Calculated properties

Formula  Symmetry  System  Functional  ΔEf [eV]
Pt2Se7TeTi2  Pm, #6  neutral platinum-on-titanium antisite defect (PtTi) (site 2 of 2), 24-atom cell, chemical potentials of the pure elements  r²SCAN+rVV10  3.1